HISS predicts that Zn4S2SeTe (space group I-4) has a computed largest energy gap near the Fermi level of 2.916 eV and a computed energy gap between occupied and unoccupied states of 2.916 eV. evGW@r2SCAN gives Si substituting for N (6-fold site) in wurtsalt ZnZrN2 (space group P3m1) (1 in 18) (remark: doubtful) a computed largest energy gap near the Fermi level of 1.066 eV. HSE06 gives Ga incorporated on the Si sublattice (GaSi) in Ag2ZnSiO4 (space group I-4) (1 in 4) a computed largest energy gap near the Fermi level of 1.765 eV and a computed energy gap between occupied and unoccupied states of 0.000 eV. DD-PBE0 predicts that MgMn2P2O8F2 (space group P1) has a computed largest energy gap near the Fermi level of 3.860 eV, a computed energy gap between occupied and unoccupied states of 3.860 eV and a maximum local spin moment of 3.771 μ_B. HSE12 predicts that In incorporated on the Cd sublattice (InCd) in CsCdBiBr6 (space group P312) (1 in 6) has a computed largest energy gap near the Fermi level of 2.108 eV, a computed energy gap between occupied and unoccupied states of 1.293 eV, a net spin magnetic moment per cell of 1 μ_B and a maximum local spin moment of 0.438 μ_B. PBEsol predicts that Si substituting for B in RbBC4N4 (space group I41/a) (1 in 4) has a computed largest energy gap near the Fermi level of 3.938 eV and a computed energy gap between occupied and unoccupied states of 0.620 eV. M08-SO gives Se substituting for Ti in cubic TiS2 (space group Fd-3m) (1 in 16) (remark: doubtful) a computed largest energy gap near the Fermi level of 2.767 eV and a computed energy gap between occupied and unoccupied states of 2.767 eV. As measured, undoped TiS2 (C6 (CdI2 type), P-3m1) has an optical gap of 0.7 eV (298 K, near-stoichiometric, slightly Ti-rich). PBE0 predicts that K2PbSn2Se4 (space group C2/m) has a computed largest energy gap near the Fermi level of 1.713 eV and a computed energy gap between occupied and unoccupied states of 1.713 eV. r2SCAN+D3(BJ)-ATM predicts that the neutral H interstitial (H_i) in MgHgTe2 (space group P-4m2) (32-atom cell) has a computed largest energy gap near the Fermi level of 1.028 eV and a computed energy gap between occupied and unoccupied states of 0.000 eV. HISS gives P substituting for O (site 4 of 4) in SrAl4O7 (space group C2/c) (1 in 14) a computed largest energy gap near the Fermi level of 2.544 eV, a computed energy gap between occupied and unoccupied states of 2.544 eV, a net spin magnetic moment per cell of 1 μ_B and a maximum local spin moment of 0.420 μ_B. Experiment gives SrAl4O7 (C2/c) an optical gap of 5.11 eV (powder, doped with 15% Dy3+, combustion synthesis, UV absorption). HSE06 gives a neutral Se vacancy (site 1 of 2) in MgCd5Se2Te4 (space group P3m1) (36-atom cell) a computed largest energy gap near the Fermi level of 1.383 eV and a computed energy gap between occupied and unoccupied states of 1.383 eV. DD-RSH-CAM gives In incorporated on the Ti sublattice (InTi) in ilmenite-type magnesium titanate (1 in 8) a computed largest energy gap near the Fermi level of 5.100 eV, a computed energy gap between occupied and unoccupied states of 0.000 eV, a net spin magnetic moment per cell of 1 μ_B and a maximum local spin moment of 0.260 μ_B. In the lab, undoped MgTiO3 (R-3) shows a band gap of 3.7 eV (298 K). DD-r2SCANH gives Mg2HgZn2S5 (space group Cm) a computed largest energy gap near the Fermi level of 2.713 eV and a computed energy gap between occupied and unoccupied states of 2.713 eV. HSE06 predicts that Bi substituting for Ge in BeCdGeO4 (space group I-4) (1 in 5) has a computed largest energy gap near the Fermi level of 1.393 eV, a computed energy gap between occupied and unoccupied states of 1.034 eV, a net spin magnetic moment per cell of 1 μ_B and a maximum local spin moment of 0.181 μ_B. HSE06 predicts that Te substituting for Sb in Al4Sb3P (space group P-43m) (1 in 24) has a computed largest energy gap near the Fermi level of 1.412 eV and a computed energy gap between occupied and unoccupied states of 0.000 eV. B1WC predicts that S incorporated on the O sublattice (SO) in Sr5Bi2O2 (space group P4/mmm) (1 in 8) has a computed largest energy gap near the Fermi level of 1.462 eV and a computed energy gap between occupied and unoccupied states of 1.462 eV. HSEsol+SOC predicts that a neutral Te antisite on the Pb site (TePb) (site 3 of 4) in Pb8Se5Te3 (space group R-3m) (48-atom cell) (remark: doubtful: the k-points may have missed a band edge, or a crossing of bands) has a computed largest energy gap near the Fermi level of 0.314 eV and a computed energy gap between occupied and unoccupied states of 0.314 eV. PBEsol predicts that F incorporated on the O sublattice (FO) (site 2 of 2) in In2CrAlO6 (space group R3) (8.33% F) (remark: doubtful: the moment doesn't fit the electron count, so bands are partly filled on this k-mesh) has a computed largest energy gap near the Fermi level of 1.358 eV and a computed energy gap between occupied and unoccupied states of 0.000 eV. vdW-DF-C09 predicts that a neutral vacancy on the Se sublattice (VSe) (next to 2 Mg, 3 Na and 1 Zr) in Na2MgZrSe4 (space group P2/m) (32-atom cell) has a computed largest energy gap near the Fermi level of 1.395 eV and a computed energy gap between occupied and unoccupied states of 0.000 eV. DD-RSH-CAM predicts that In incorporated on the Ge sublattice (InGe) in Ga2Ge2O7 (space group P21/c) (1 in 8) has a computed largest energy gap near the Fermi level of 5.470 eV, a computed energy gap between occupied and unoccupied states of 5.470 eV, a net spin magnetic moment per cell of 1 μ_B and a maximum local spin moment of 0.855 μ_B. HSE06 gives Cr incorporated on the Cu sublattice (CrCu) in cubic copper(I) nitride (1 in 24) a computed largest energy gap near the Fermi level of 0.508 eV, a computed energy gap between occupied and unoccupied states of 0.508 eV, a net spin magnetic moment per cell of 5 μ_B and a maximum local spin moment of 3.475 μ_B. In experiments on undoped Cu3N (Pm-3m), the band gap is 1.75 eV. HSE06 gives the neutral He interstitial (He_i) in CuFeBr2I2 (space group C2) (30-atom cell) (remark: not the ground state) a computed largest energy gap near the Fermi level of 1.602 eV, a computed energy gap between occupied and unoccupied states of 1.602 eV, a net spin magnetic moment per cell of 25 μ_B and a maximum local spin moment of 3.905 μ_B. DD-RSH-CAM predicts that ζ-niobium(V) oxide has a computed largest energy gap near the Fermi level of 4.820 eV and a computed energy gap between occupied and unoccupied states of 4.820 eV. In experiments on Nb2O5 (orthorhombic, Pbam), the band gap is 3.5 eV. r2SCAN gives a neutral vacancy on the Se sublattice (VSe) in BeZn3SeTe3 (space group Cm) (32-atom cell) a computed largest energy gap near the Fermi level of 1.580 eV and a computed energy gap between occupied and unoccupied states of 1.580 eV.